monoclinic Rh7La3P4 [C2/m, #12] / DFT-r2SCAN / interband part of Im ε(ω) at a photon energy of 3 eV 15 / interband part of Im ε(ω) at a photon energy of 5 eV 8.6
Li8HgAl2 [R-3m] / DFT-r2SCAN / interband part of Im ε(ω) at a photon energy of 3 eV 11 / interband part of Im ε(ω) at a photon energy of 5 eV 2.5
tetragonal Al2Ni9Nb [P4/mmm, #123] / DFT-r2SCAN / interband part of Im ε(ω) at a photon energy of 0.5 eV 26 / interband part of Im ε(ω) at a photon energy of 0.75 eV 46 / interband part of Im ε(ω) at a photon energy of 1 eV 54 / interband part of Im ε(ω) at a photon energy of 1.25 eV 64 / interband part of Im ε(ω) at a photon energy of 1.5 eV 60 / interband part of Im ε(ω) at a photon energy of 2 eV 29
orthorhombic AlPd6Mg5 [Immm, #71] / DFT-r2SCAN / interband part of Im ε(ω) at a photon energy of 0.5 eV 46 / interband part of Im ε(ω) at a photon energy of 0.75 eV 14 / interband part of Im ε(ω) at a photon energy of 1 eV 6.7 / interband part of Im ε(ω) at a photon energy of 1.25 eV 4.5 / interband part of Im ε(ω) at a photon energy of 1.5 eV 3.8 / interband part of Im ε(ω) at a photon energy of 2 eV 5.8
orthorhombic RuTbGe [Pnma, #62] / DFT-r2SCAN / interband part of Im ε(ω) at a photon energy of 0.5 eV 41 / interband part of Im ε(ω) at a photon energy of 0.75 eV 29 / interband part of Im ε(ω) at a photon energy of 1 eV 24 / interband part of Im ε(ω) at a photon energy of 1.25 eV 27 / interband part of Im ε(ω) at a photon energy of 1.5 eV 22 / interband part of Im ε(ω) at a photon energy of 2 eV 17
tetragonal Cu4PdSc5 [P4/mmm, #123] / DFT-r2SCAN / interband part of Im ε(ω) at a photon energy of 0.5 eV 64 / interband part of Im ε(ω) at a photon energy of 0.75 eV 31 / interband part of Im ε(ω) at a photon energy of 1 eV 16 / interband part of Im ε(ω) at a photon energy of 1.25 eV 8.1 / interband part of Im ε(ω) at a photon energy of 1.5 eV 6.4 / interband part of Im ε(ω) at a photon energy of 2 eV 6.2
tetragonal Pd2ScSr [P4/mmm, #123] / DFT-r2SCAN / interband part of Im ε(ω) at a photon energy of 3 eV 6.1 / interband part of Im ε(ω) at a photon energy of 5 eV 8.9
cubic GaPdRhZr [F-43m, #216] / DFT-r2SCAN / interband part of Im ε(ω) at a photon energy of 0.5 eV 65 / interband part of Im ε(ω) at a photon energy of 0.75 eV 37 / interband part of Im ε(ω) at a photon energy of 1 eV 36 / interband part of Im ε(ω) at a photon energy of 1.25 eV 18 / interband part of Im ε(ω) at a photon energy of 1.5 eV 9.5 / interband part of Im ε(ω) at a photon energy of 2 eV 11